Compound & Space group & System & Theory & Remark & Result \\
\hline
C & Fd-3m & Cl on C's site, charge -1, 2 unpaired electrons, no free-carrier scattering, 1e20 defects/cm³ & PBEsol (partly with r2SCAN force constants) + T-matrix and Boltzmann transport & the same calculation in r2SCAN missed its lab check on dopants that give free carriers; leaves out scattering by the defect's spin or reorientation; from a small supercell, whose images affect the defect strongly; the force constants are rough & mode-averaged phonon-defect scattering rate at 4 THz with only the interatomic force constants (IFCs) perturbed 0.66 ns⁻¹; mode-averaged phonon-defect scattering rate at 6 THz with only the interatomic force constants (IFCs) perturbed 4.0 ns⁻¹; mode-averaged phonon-defect scattering rate at 8 THz with only the interatomic force constants (IFCs) perturbed 19 ns⁻¹; mode-averaged phonon-defect scattering rate at 12 THz with only the interatomic force constants (IFCs) perturbed 250 ns⁻¹; mode-averaged phonon-defect scattering rate at 16 THz with only the interatomic force constants (IFCs) perturbed 170 ns⁻¹; mode-averaged phonon-defect scattering rate at 24 THz with only the interatomic force constants (IFCs) perturbed 150 ns⁻¹ \\
O-vacancy defect near the SiO2–4H-SiC(11-20) interface & - & 2.0 Å into the amorphous SiO2 from interface 1, at a site bonded to 2 Si & HSE & one site in one model; one charge is only metastable; this method missed its lab check & thermodynamic transition level ε(+1/0) relative to the 4H-SiC valence band maximum -0.03 eV; +1/0 transition level below the CBM of 4H-SiC 3.17 eV; (+1/0) charge transition level above the a-SiO2 VBM 2.33 eV; thermodynamic transition level (+1/0), energy below the conduction band minimum of amorphous SiO2 5.14 eV \\
zinc-blende InP & - & Ni interstitial defect, neutral, 1e20 defects/cm³ & r2SCAN + T-matrix and Boltzmann transport & this method missed its lab check & phonon thermal conductivity at 300 K including only the defect's force-constant perturbation and not its mass 29.5 W/(m K) \\
Al7InN8 & Cm, monoclinic & substitutional Ta on the In site, an ordered alloy & r²SCAN & - & Bader charge of the Ta atom in charge state +2 2.54 e; Bader charge of the Ta atom in charge state +1 2.17 e; Bader charge of the Ta atom in charge state 0 1.78 e \\
Al2O3 & - & primary knock-on aluminum atom, corundum structure, bonded to 6 O, 190-atom cell at 0 K, kicked about 3° off [0001], 46° from pointing at a bonded neighbour, on a line that passes 0.1 Å from the Al atom 2.6 Å ahead & r2SCAN molecular dynamics & - & maximum displacement of the primary knock-on atom after a recoil of 4.8 eV 0.62 Å; maximum displacement of the primary knock-on atom after a recoil of 8.29 eV 0.80 Å; maximum displacement of the primary knock-on atom after a recoil of 14.3 eV 1.01 Å; maximum displacement of the primary knock-on atom after a recoil of 17.2 eV 1.10 Å; maximum displacement of the primary knock-on atom after a recoil of 20.6 eV 1.20 Å; maximum displacement of the primary knock-on atom after a recoil of 24.8 eV 1.30 Å \\
C2H6* dissociation to 2 CH3* on the Al termination of Al3Ta(110) & - & - & rev-vdW-DF2 & this method missed its lab check & activation energy (Ea) relative to the adsorbed reactant state 2.57 eV; ETS − E(gas-phase reactant) 2.36 eV \\
SiH2FI → SiH2F + I (gas phase) & - & - & PBE0-D3(BJ)//ωB97X-D3(BJ) & not checked against measurements & ΔE_diss(0 K) 3.26 eV \\
hydrogen interstitial (H_i) in amorphous Ga-Zn oxide with Ga:Zn = 5:1 & - & charge -1, with H bonded to Ga at 1.56 Å, and 2.43 Å from the nearest O & r²SCAN & a learned potential made the glass; this method's wavenumbers just missed their lab check & highest hydrogen mode frequency, harmonic 1919 cm-1; H Bader charge -0.37 e \\
amorphous In-Zn-O with In:Zn = 2:1 & - & In atom (bonded to 5 O; 3.60 Å from the defect) at interstitial H (charge -1; as H on metal; nearest metals Zn at 1.6 Å, In at 2.1 Å, In at 3.1 Å, In at 3.6 Å and Zn at 3.6 Å) & r²SCAN & such values missed their lab check, which had only other elements; a learned potential made the glass; usually not the lowest form at this charge & nuclear quadrupole interaction constant C_Q(¹¹⁵In) -192 MHz; EFG tensor asymmetry 0.33 \\
α-quartz SiO2 & P3221 & Al on Si's site next to B on Si's site, charge -1, spin 1/2, about C1 symmetry, nucleus: Si with 4 O at 1.59 to 1.63 Å, 3.24 Å from the atom with the most spin & HSE & HSE06, which gave the structure, may spread the hole too far; the isotropic part lacks core polarization & eigenvalue of A(²⁹Si) closest to zero 1.44 MHz; ²⁹Si principal hyperfine coupling constant (intermediate in magnitude) 2.57 MHz; ²⁹Si principal hyperfine coupling constant of largest magnitude 2.79 MHz \\
gaseous GaH3(NH3) & - & name: amminetrihydridogallium & ωB97X-D3(BJ) & - & ZPVE 1.611 eV; ω_min (harmonic) 114 cm-1; highest harmonic vibrational frequency 3628 cm-1 \\
reaction Mo(N(CH3)2)2* → Mo(CH3NCH2)(N(CH3)2)* + H* on Mo(111) & - & - & RPBE//rev-vdW-DF2 & - & activation energy (Ea) relative to the adsorbed reactant state 0.57 eV \\
F on O's site in amorphous In-Ga-Zn oxide (In:Ga:Zn = 3:1:1) & - & at an O site originally bonded to Ga at 2.00 Å, In at 2.19 Å, In at 2.32 Å, In at 2.34 Å, Fermi level at the conduction band minimum, against ½F2 and ½O2 & DD-PBE0 & a learned potential made the glass; not checked against measurements; one site in one model & defect formation energy, q = +1 -0.89 eV; defect formation energy, q = -1 -0.07 eV \\
magnesium- and titanium-codoped wurtzite Al0.75Sc0.25N, with 8.33% and 8.33% of cation sites occupied, respectively & - & stress-free, one quasi-random Al28Sc12Ti4Mg4N48 cell, single domain & DFT-LDA & not checked against measurements & piezoelectric coefficient e33 2.99 C/m2; piezoelectric coefficient e31 -0.78 C/m2; piezoelectric coefficient e15 -0.24 C/m2; piezoelectric stress constant e31,f of a clamped thin film -3.23 C/m2 \\
Al_In in free-standing monolayer InSe & - & - & rev-vdW-DF2 & such values missed their lab check & (2+/+) thermodynamic transition level above the valence band edge -1.02 eV; (2+/+) thermodynamic transition level below the conduction band edge 2.48 eV; vacuum-referenced (+2/+1) charge transition level -7.18 eV; (+/0) thermodynamic transition level above the valence band edge -0.27 eV; (+/0) thermodynamic transition level below the conduction band edge 1.73 eV; vacuum-referenced (+1/0) charge transition level -6.43 eV \\
the gas-phase dissociation Ru(acac)(cod) → Ru(cod) + acac & - & acac: acetylacetonato, cod: 1,5-cyclooctadiene & B2GP-PLYP-D3(BJ)//ωB97X-D3(BJ) & not checked against measurements & ΔE_diss(0 K) 4.18 eV \\
WF4(NH2)⁺ formation from gas-phase WF5(NH2) (e⁻ + WF5(NH2) → WF4(NH2)⁺ + F + 2e⁻) & - & - & r2SCAN-D4//ωB97X-D3(BJ) & not checked against measurements & 0 K thermochemical limit for the reaction 12.93 eV \\
the aqueous cleavage of the Si-O bond of SiH(SiH3)2-OH (a cluster model of silicon) by HF with H3O⁺ & - & 3 further explicit waters, etchant at 1 mol/L, its parts already together, associative path & DLPNO-CCSD(T)/CBS//B3LYP-D4 plus ωB97M-V/SMD solvation & this method missed its lab check; no saddle was found, so a constrained structure stands in for it & ΔG‡(TS2) with respect to the separated reactants for Si–O bond scission at 25 °C 25.7 kJ/mol \\
an O vacancy near the interface of Si4O5N2 on Si(001) & - & 0.3 Å into the amorphous Si4O5N2 from interface 1, total charge 0, reaction: Si-Si + HF → Si-F + H-Si & r2SCAN + harmonic transition-state theory & one path at one site in one model; only H's modes are counted; no tunnelling; not checked against measurements & hydrogen/deuterium rate ratio of the back reaction at 125 °C 2.4; hydrogen/deuterium rate ratio of the back reaction at 400 °C 1.8 \\
α-Ti & - & interstitial N diffusion, path: the lowest for long-range travel & GGA-PBEsol & this method missed its lab check & activation energy for migration under hydrostatic strain, volume change -1.5% 2.372 eV; activation energy for migration under hydrostatic strain, volume change +1.5% 2.358 eV; hopping barrier for (001) biaxial strain of -2% 2.463 eV; hopping barrier for (001) biaxial strain of +2% 2.201 eV; migration energy at -1% strain under uniaxial stress along [100], most favorable orientation 2.328 eV; migration energy at +1% strain under uniaxial stress along [100], most favorable orientation 2.266 eV \\
formation of the N⁺/CH2⁻ ion pair in electron collisions with free H2CN molecules & - & parent molecule: methaniminyl radical & CCSD(T)//ωB97X-D3(BJ) & not checked against measurements & 0 K thermochemical limit for the reaction 20.16 eV \\
reaction SiN(CH3)2* → N(CH3)2* + Si* on Si-terminated MnP-type RhSi(011) (axes b < a < c) & - & - & r2SCAN+rVV10//rev-vdW-DF2 & the same calculation in rev-vdW-DF2 missed its lab check & activation energy (Ea) relative to the adsorbed reactant state 0.14 eV \\
InGaZnO4 in the amorphous phase & - & O atom (bonded to 3 In and 1 Zn; 3.45 Å from the defect) at interstitial H (charge +1; as a hydroxyl; nearest metals In at 2.5 Å, In at 2.7 Å, In at 2.7 Å, Ga at 2.7 Å and Ga at 2.8 Å) & r²SCAN & such values missed their lab check; a learned potential made the glass & ¹⁷O quadrupolar coupling constant C_Q -3.03 MHz; EFG tensor asymmetry 0.82 \\
the aqueous equilibrium C2H6O2 ⇌ C2H5O2⁻ + H⁺ & - & ligand, in any protonation state: ethylene glycol & ωB97M-V/SMD//B3LYP-D4 with no outer waters and a literature proton hydration energy & this method missed its lab check; the method's mean absolute error on like measurements is 3.0 log units & acidity constant pK_a at 25 °C 22.2; standard Gibbs energy of reaction (ΔrG°) at 25 °C 126.7 kJ/mol \\